Simulation summary

body-centered cubic Mo(110) surface, 15.7 Å film; PBE; density of states within about 0.2 eV of the Fermi level 0.790 states/eV per atom
BCoRe, (100)-cut slab, about 8 Å thick, with Au for the outermost Co; r2SCAN; density of states within about 0.2 eV of the Fermi level 0.612 states/eV per atom
GeNiPd in P4/nmm; RPBE; density of states within about 0.2 eV of the Fermi level 0.180 states/eV per atom
alpha-Zr in P63/mmc, (0001) surface, 10.2 Å film; optB88-vdW; density of states within about 0.2 eV of the Fermi level 1.551 states/eV per atom
Ta3Ge5Si in C2, (001) surface, 6.7 Å film; r2SCAN; density of states within about 0.2 eV of the Fermi level 0.621 states/eV per atom
face-centered tetragonal In(110) surface, 14.6 Å film; LDA; density of states within about 0.2 eV of the Fermi level 0.405 states/eV per atom
SbVS4 in P2/m, sheet, 1 layer; PBE+D3(BJ) (remark: doubtful); density of states within about 0.2 eV of the Fermi level 0.355 states/eV per atom
TiSSe in P3m1, sheet, 4 layers; PBEsol; density of states within about 0.2 eV of the Fermi level 0.254 states/eV per atom
MoNbW₂(010) surface in Imm2, 6.8 Å film; PBEsol; density of states within about 0.2 eV of the Fermi level 0.998 states/eV per atom
Mn3Ir, (0001) film, about 8 Å thick, with Al for the outermost Mn; PBE; density of states within about 0.2 eV of the Fermi level 0.989 states/eV per atom
L12 FeNi₃(111) surface, 4.0 Å film; PBEsol; density of states within about 0.2 eV of the Fermi level 1.125 states/eV per atom; spin polarisation near the Fermi level -73.06 %; largest spin moment on one atom 2.823 μB
Au₂CuSn₃(101̄0) surface in P3̄m1, 7.4 Å film; r2SCAN; density of states within about 0.2 eV of the Fermi level 0.533 states/eV per atom
Au₅CuSn₆(101̄0) surface in P3̄m1, 7.5 Å film; PBEsol; density of states within about 0.2 eV of the Fermi level 0.563 states/eV per atom
SeTa₂ in P4/nmm; r2SCAN; density of states within about 0.2 eV of the Fermi level 0.537 states/eV per atom
FeB-type BTi(001) surface, 9.1 Å film; LDA; density of states within about 0.2 eV of the Fermi level 0.745 states/eV per atom
Fe₆Ge₄Li(0001) surface in R3̄m, 6.4 Å film; PBEsol; density of states within about 0.2 eV of the Fermi level 0.752 states/eV per atom; largest spin moment on one atom 1.998 μB
CoPtSi₂(010) surface in Pmc2₁, 5.9 Å film; LDA; density of states within about 0.2 eV of the Fermi level 0.472 states/eV per atom
HfN₂Ta(112̄0) surface in P6̄m2, 7.5 Å film; r2SCAN; density of states within about 0.2 eV of the Fermi level 0.471 states/eV per atom
MoNbS₄ in Cm, two-dimensional crystal, 2 layers; r2SCAN; density of states within about 0.2 eV of the Fermi level 0.445 states/eV per atom
AgAl(112̄0) surface in R3̄m, 5.8 Å film; optB88-vdW; density of states within about 0.2 eV of the Fermi level 0.313 states/eV per atom
rutile-type O₂Rh; PBEsol; density of states within about 0.2 eV of the Fermi level 0.611 states/eV per atom
Al₁₂Mn(001) surface in Im3̄, 3.7 Å film; WC; density of states within about 0.2 eV of the Fermi level 0.563 states/eV per atom; spin polarisation near the Fermi level -36.68 %; largest spin moment on one atom 2.571 μB
NTa, (112̄0)-cut slab, about 7 Å thick, with Nb for the outermost Ta; r2SCAN; density of states within about 0.2 eV of the Fermi level 0.479 states/eV per atom
Ge₂NbTi(010) surface in Cmmm, 7.0 Å film; PBE; density of states within about 0.2 eV of the Fermi level 0.773 states/eV per atom
Zr4TiC5 in C2/m, (100) surface, 19.0 Å film; PW91; density of states within about 0.2 eV of the Fermi level 0.294 states/eV per atom
NbMo2 in P-3m1, (10-10) surface, 11.6 Å film; r2SCAN; density of states within about 0.2 eV of the Fermi level 0.704 states/eV per atom
ordered Zr₀.₂Ti₀.₈N(001) surface in Immm, 22.8 Å film; PBEsol; density of states within about 0.2 eV of the Fermi level 0.438 states/eV per atom
rhombohedral Sb; LDA (remark: doubtful); density of states within about 0.2 eV of the Fermi level 0.065 states/eV per atom
MoReS₃Se in Pm, two-dimensional crystal, 2 layers; r²SCAN+rVV10; density of states within about 0.2 eV of the Fermi level 0.510 states/eV per atom
ordered In₀.₂Ga₀.₈(100) surface in P4/nbm, 8.6 Å film; PBEsol; density of states within about 0.2 eV of the Fermi level 0.349 states/eV per atom
C49 Si₂Ti(001) surface in Cmcm, 5.3 Å film; PBE; density of states within about 0.2 eV of the Fermi level 0.446 states/eV per atom
MoReS₄ in Pmma, two-dimensional crystal, 1 layer; vdW-DF2; density of states within about 0.2 eV of the Fermi level 0.487 states/eV per atom